With r2SCAN+rVV10, we obtain for LaYRu (space group I4mm) an imaginary part of the dielectric constant due to interband transitions at 3 eV of 15 and an imaginary part of the dielectric constant due to interband transitions at 5 eV of 6.4.
Calculations on OsK₂Cl₄F₂ (space group I4/mmm, No. 139) with r2SCAN+rVV10 shifted to the HSE06 gap yield a computed optical absorption onset relative to Eg of 0.99 eV, a direct-transition absorption onset at α = 10 × 10⁴ cm⁻¹ of 3.28 eV, a direct absorption coefficient at 589 nm of 0.00 per μm and an ideal solar cell efficiency η (thickness L = 0.5 μm, direct absorption) of 1.1 %.
Calculations on Cu2As2O7 (space group C2/c) with r2SCAN meta-GGA yield an average Bader volume per Cu atom of 10.4 Å³, an average Bader volume per As atom of 7.7 Å³ and an average Bader volume per O atom of 14.6 Å³.
Calculations on CeLiBrCl₄ (space group C2/m, No. 12) with r2SCAN+rVV10 shifted to the HSE06 gap yield a refractive index extrapolated to infinite wavelength of 2.16, an ion-clamped dielectric constant of 4.66, a RI at 589 nm of 1.98, a long-wavelength Δn of 0.311, a double refraction for 589 nm light of 0.607 and a direct-transition absorption onset at α = 1 × 10⁴ cm⁻¹ of 1.63 eV.
With HSE06 hybrid DFT, we obtain for Fe₅Co₃Ca₂Sr₆O₂₄ (space group P2, No. 3) a computed electronic band gap of 0.0 eV.
Calculations on the Ca-Ni-Pd-Ga compound CaNiPd₂Ga₄ (space group R-3m, No. 166) with r2SCAN meta-GGA yield a modulus of rigidity of 32.4 GPa, a Young's modulus E of 86.5 GPa, a Poisson's ratio of 0.34, a ρ_calc of 7.21 g/cm^3, a modulus of hydrostatic compression of 83.4 GPa and a universal elastic anisotropy (AU) of 3.0.
With r2SCAN+rVV10 shifted to the HSE06 gap, we obtain for the potassium actinium chloride KAc₂Cl₇ (space group R-3m, No. 166) a refractive index extrapolated to infinite wavelength of 1.72, an ion-clamped dielectric constant of 2.97, a RI at 589 nm of 1.75, a long-wavelength Δn of 0.023, a double refraction for 589 nm light of 0.026 and an Abbe number of 44.
Calculations on Fr₂OHBr (space group P2₁/m, No. 11) with r2SCAN+rVV10 shifted to the HSE06 gap yield an index of refraction at 30° to the a-axis for a wavelength of 589 nm of 1.70, a refractive index for 589 nm light polarised parallel to the b-axis of 1.70 and a principal refractive index at 589 nm (axis inclined 11° to c) of 1.72.
Calculations on the Cu-Au-Zn compound CuAuZn₂ (space group Pmmn, No. 59) with r2SCAN meta-GGA yield a width of the hyperbolic region of 0.00 eV and an interband ε2 averaged over 800–2500 nm of 20.
With r2SCAN meta-GGA, we obtain for Ti2VSb (space group P42/mmc) a ΔEf of -0.4 eV atom⁻¹.
Calculations on Ta3W3B4 (space group Amm2) with r2SCAN meta-GGA yield a mean Bader charge on tantalum atoms of 1.34 e, a mean Bader charge on tungsten atoms of 0.29 e and a mean Bader charge on boron atoms of -1.22 e.
With r2SCAN meta-GGA, we obtain for the Ca-In-Sn compound Ca₄InSn₃ (space group Pmm2, No. 25) a Vzz(In) of 4.71 ×10²¹ V/m², an EFG asymmetry parameter η at the In site of 0.38, an unsigned quadrupole coupling constant (QCC) of In of 87.9 MHz and a frequency of the uppermost In NQR line of 14.5 MHz.
Calculations on the Mn-Zn compound MnZn₆ (space group R-3m, No. 166) with r2SCAN meta-GGA (remark: metallic, and in good metals electrons carry most of the heat) yield a ratio of bulk to shear moduli (K/G) of 2.09, a longitudinal wave velocity of 4.45 km s⁻¹, a transverse sound velocity of 2.40 km s⁻¹, an average sound speed v_avg of 2.68 km s⁻¹, a Debye temperature of 325 K and a κ_min of 0.85 W m-1 K-1.
Calculations on the calcium tin antimonide CaSn₂Sb (space group P4/mmm, No. 123) with r2SCAN+rVV10 yield a density of states at the Fermi energy of 0.49 per eV per atom.
Calculations on BaSrMgSn (space group F-43m) with r2SCAN meta-GGA yield a real part of the dielectric function at 633 nm of 1.4 and an Im(ε) at 633 nm of 20.
Calculations on the Nb-Mo-Co compound Nb₆Mo₅Co (space group Immm, No. 71) with r2SCAN meta-GGA yield a C44 of 66.4 GPa, a C55 of 123 GPa and a C66 of 67.0 GPa.